Simulation summary

LDA predicts that HfZrS4 [P-3m1] (-2.4% uniaxial strain along [1-100], other dimensions held) has a calculated smallest direct gap of 1.292 eV. r2SCAN predicts that TlCrVO4 [Pmmn] has a largest spin moment on one atom of 2.860 μB. PET-OMat-S (machine-learned potential) gives In3BAs4 [Pm] (uniaxial strain ∥ [010]: +1.5%) an energy relative to the unstrained cell of 1.089 meV/atom and a uniaxial stress, positive in tension of 0.943 GPa. HSE06@PBE gives Zn3SSe2 [Cmc2_1] a calculated band gap of 2.66 eV.